Computed values

| Crystal | Space group | Theory | Width of hyperbolic range [eV] | Mean interband ε2 from 800 to 2500 nm |
|---|---|---|---|---|
| intermetallic Ca8PdIn2 | C2/m | DFT-r2SCAN | 0.00 | 31 |